Calculated properties

Task: estimate the PBEsol result for WVSi4 (I4_1/amd).
Answer: atomic volume 13.0 Å³ per atom